{"compound": "otherwise clean AlN(10-10)", "system": "reaction N2H4(g) + H* → N2H3* + H2(g) (exchange with a surface group; the molecule's H atom bonds to the surface group's H atom, and the rest of the molecule stays on the surface) at a surface Al atom, 1.23 nm² cell", "method": "HSE06-D3(BJ)//r²SCAN+rVV10", "remark": "its k-points omit Γ, so the gap may be too wide; the saddle covers only a later part of the step; the saddle may be that of another motion", "calculated thin-slab band gap including surface states at the transition state [eV]": 4.10}
{"compound": "aqueous [WOF4(OH)]²⁻ ion", "system": "octahedral, doublet", "method": "B3LYP-D4/C-PCM with 12 explicit outer waters", "mean bond length ⟨W–F⟩ [Å]": 2.025, "average W=O bond length [Å]": 1.730, "mean bond length ⟨W–OH⟩ [Å]": 1.998, "H-bond count with outer waters (solute as donor)": 1, "count of accepted hydrogen bonds from outer-sphere water": 9}